Simulation summary

## Li$_{8}$PtO$_{6}$ in R$\bar{3}$, at a pressure of 10 GPa
LDA results
calculated bandgap energy: 2.38 eV

## HfTiO$_{4}$ in P2/c, +1.6% biaxial strain parallel to (001)
HSE results
calculated bandgap energy: 4.71 eV
experimental value: HfTiO4 (orthorhombic, Pbcn): optical gap = 3.42 eV (nanostructure, nanocrystalline sputtered film, allowed indirect transition, optical transmission)

## K$_{2}$SbNbO$_{6}$ in Pm
PBE0@PBE results
calculated bandgap energy: 3.20 eV

## Zr$_{3}$Si$_{3}$N$_{8}$ in R3
r²SCAN results
calculated bandgap energy: 2.85 eV

## Hf$_{2}$ZrS$_{2}$Se$_{4}$, nanosheet, biaxial strain ε$_{∥}$ = -1%
GGA-PBEsol results
calculated bandgap energy: 0.37 eV

## Li$_{4}$NbO$_{4}$ in I4/m, uniaxial strain ε = +1.5% along [100]
GGA-PBEsol results
calculated bandgap energy: 0.00 eV

## Ga3P2As in P3m1
HSEsol results
calculated bandgap energy: 1.98 eV

## InGaAlN3 in P3m1
HSE06@PBE results
calculated bandgap energy: 1.58 eV